Simulation summary

underdense amorphous InGaZnO₄ of density 4.75 g/cm³, Zn atom (bonded to 3 O; 3.33 Å from the defect) at an O vacancy (charge 0; the missing O was bonded to 3 In; nearest metals In at 1.9 Å, In at 2.0 Å, In at 3.0 Å, Zn at 3.3 Å and In at 3.6 Å) by r2SCAN (remark: such values missed their lab check; a learned potential made the glass) → quadrupole coupling C_Q of ⁶⁷Zn 54.2 MHz, field-gradient asymmetry η 0.35